DFT results

RPBE-D3//r2SCAN+rVV10 predicts that W(CO)6 adsorbed on hydroxylated anatase TiO2(001), with 4.7 terminal OH per nm² (coverage 0.78 per nm², intact) (remark: not checked against measurements; the real surface's reconstruction is left out) has an adsorption energy (negative if bound) of -0.58 eV.

CCSD(T)-corrected RPA+rSE//r2SCAN+rVV10 predicts that aniline adsorbed on dried amorphous SiO2, with strained, exposed Si and 1.4 free OH per nm² (coverage 0.69 per nm², intact) (remark: this method missed its lab check; one small patch, and a learned potential made the glass; the surface is metastable, as it has a lower form) has an adsorption energy (negative if bound) of -1.80 eV.

r2SCAN+rVV10//rev-vdW-DF2 predicts that SiF2 on the Si-terminated (110) surface of Mo5Si3 (remark: the same calculation in rev-vdW-DF2 missed its lab check) has an adsorption energy (negative if bound) of -2.60 eV and a formation energy (against HF(g), SiH4(g) and H2(g)) of -3.46 eV.

r2SCAN+rVV10 predicts that HfCl4 adsorbed on OH-terminated Si(111), with one OH on each top Si atom (coverage 0.87 per nm², intact) (remark: not checked against measurements; an idealized termination) has an adsorption energy (negative if bound) of -1.14 eV.

ωB97M-V//r2SCAN+rVV10 gives CH3 adsorbate on non-crystalline Al2O3 with an areal density of 7.2 OH groups per nm² (coverage 0.90 per nm², intact) (remark: not checked against measurements; one small patch, and a learned potential made the glass; the surface is metastable, as it has a lower form) an adsorption energy (negative if bound) of -0.34 eV.

HSE06-D3//r2SCAN+rVV10 predicts that HfI4 adsorbed on 4H-SiC(0001), with one OH on each top Si atom (coverage 1.02 per nm², intact) (remark: not checked against measurements; an idealized termination) has an adsorption energy (negative if bound) of -1.22 eV.

ωB97M-V//r2SCAN+rVV10 predicts that C2H6 adsorbed on Si0.5Ge0.5(100) with OH on the Si and H on the Ge of each dimer, on alternate sides of the row (coverage 0.82 per nm², intact) (remark: not checked against measurements; one random arrangement of the alloy) has an adsorption energy (negative if bound) of -0.25 eV.

RPBE//rev-vdW-DF2 predicts that Ru(Me-amd)2(CO)2 adsorbed on Ru(0001) precovered with 5.0 H per nm² (1.59 nm² cell, Me-amd: N,N'-dimethylacetamidinate) (remark: the same calculation in rev-vdW-DF2 missed its lab check on clean surfaces; the search may have missed a lower arrangement of the layer) has an adsorption energy (negative if bound) of -0.09 eV and a change in adsorption energy from the clean surface (positive if weaker) of 0.08 eV.

RPBE//rev-vdW-DF2 predicts that H2O adsorbed on Si-terminated tetragonal MoSi2(112) (remark: the same calculation in rev-vdW-DF2 missed its lab check) has an adsorption energy (negative if bound) of -0.13 eV.

RPBE-D3//r2SCAN+rVV10 gives Cl2 adsorbate on non-crystalline InGaZnO4 with an areal density of 6.9 OH groups per nm² (coverage 0.86 per nm², intact) (remark: not checked against measurements; one small patch, and a learned potential made the glass; the surface is metastable, as it has a lower form) an adsorption energy (negative if bound) of -0.54 eV.

HSE06-D3//r2SCAN+rVV10 gives adsorbed HCl on hydroxylated bixbyite-type Y2O3(111), 3.1 bridging OH/nm² (coverage 0.52 per nm², intact) (remark: not checked against measurements; at best metastable, as a reacted form is lower in r2SCAN+rVV10) an adsorption energy (negative if bound) of -0.37 eV.

RPA+rSE@PBEsol//r2SCAN+rVV10 gives WF6 adsorbate on a fluorinated m-HfO2(-111) slab, 18.3 F atoms/nm² (coverage 0.76 per nm², intact) (remark: not checked against measurements; the surface is metastable, as it has a lower form; a bond of the surface opens) an adsorption energy (negative if bound) of -0.49 eV.

rev-vdW-DF2 predicts that Al(CH3CH(CH2)CH3)Cl2 adsorbed on Al/Ir-terminated IrAl(110) (remark: this method missed its lab check) has an adsorption energy (negative if bound) of -2.16 eV and a formation energy (against Al(s), CH4(g), HCl(g) and H2(g)) of -1.78 eV.

optB88-vdW//rev-vdW-DF2 gives acetylacetone (Hacac) adsorbed on the Rh(211) surface (Hacac: acetylacetone (enol)) (remark: the same calculation in rev-vdW-DF2 missed its lab check) an adsorption energy (negative if bound) of -2.03 eV and a formation energy (against CH4(g), H2O(g) and H2(g)) of 3.20 eV.

r2SCAN+rVV10//rev-vdW-DF2 gives CO2 adsorbed on Si-terminated IrSi(011) (axes b < a < c) (remark: the same calculation in rev-vdW-DF2 missed its lab check) an adsorption energy (negative if bound) of -1.22 eV and a formation energy (against H2O(g), CH4(g) and H2(g)) of 1.10 eV.

optB88-vdW//rev-vdW-DF2 predicts that AlI3 adsorbed on RhAl(110) exposing both Al and Rh atoms (remark: the same calculation in rev-vdW-DF2 missed its lab check; some starts fell apart, so it may be short-lived) has an adsorption energy (negative if bound) of -2.98 eV and a formation energy (against Al(s), HI(g) and H2(g)) of -5.94 eV.

RPBE-D3//r2SCAN+rVV10 gives H2O adsorbed on bare NiO(100) (coverage 0.73 per nm², intact) (remark: not checked against measurements; no Hubbard U) an adsorption energy (negative if bound) of -0.54 eV.

optB88-vdW//rev-vdW-DF2 gives cyclo[CH(SiH3)CHCHCHCH] adsorbed on Sc/Si-terminated ScSi(010) (axes c < a < b) (remark: the same calculation in rev-vdW-DF2 missed its lab check; the program warned about an electronic state) an adsorption energy (negative if bound) of -2.24 eV and a formation energy (against SiH4(g), CH4(g) and H2(g)) of 3.73 eV.

optB88-vdW//rev-vdW-DF2 gives CH3CHNC(CH3)NC(CH2)CH3 on Ni-terminated δ-Ni2Si(100), axes b < a < c (remark: the same calculation in rev-vdW-DF2 missed its lab check) an adsorption energy (negative if bound) of -3.08 eV and a formation energy (against CH4(g), NH3(g) and H2(g)) of 5.56 eV.

HSE06-D3//r2SCAN+rVV10 predicts that SiPh(OMe)3 adsorbed on β-Si3N4(0001) with 6.0 NH2 and 6.0 NH per nm² (coverage 0.67 per nm², intact) (remark: not checked against measurements) has an adsorption energy (negative if bound) of -0.86 eV.

HSE06-D3//r2SCAN+rVV10 predicts that trisilylamine adsorbed on hydroxylated wurtzite ZnO(10-10), with 3.0 terminal OH, 3.0 bridging OH and 3.0 H2O per nm² (coverage 0.75 per nm², intact) (remark: not checked against measurements; at best metastable, as a reacted form is lower in r2SCAN+rVV10) has an adsorption energy (negative if bound) of -0.69 eV.

RPBE//rev-vdW-DF2 gives Mo((CH3)3CN)2(N(CH3)2)2 adsorbed on Mo(110) precovered with 9.1 O per nm² (1.75 nm² cell) (remark: the same calculation in rev-vdW-DF2 missed its lab check on clean surfaces; the layer rearranges into a higher form than its reference, and a lower one may exist) an adsorption energy (negative if bound) of 1.87 eV and a change in adsorption energy from the clean surface (positive if weaker) of 2.31 eV.

rev-vdW-DF2 gives EtCOOH adsorbed on bare β-Mo2N(001) (coverage 0.69 per nm², intact) (remark: the same calculation in r2SCAN+rVV10 missed its lab check; the surface is metastable, as it has a lower form) an adsorption energy (negative if bound) of -1.70 eV.

r2SCAN+rVV10//rev-vdW-DF2 predicts that Hhfac adsorbed on Ir(211) (Hhfac: hexafluoroacetylacetone (enol)) (remark: the same calculation in rev-vdW-DF2 missed its lab check) has an adsorption energy (negative if bound) of -3.05 eV and a formation energy (against H2O(g), CH4(g), HF(g) and H2(g)) of 7.51 eV.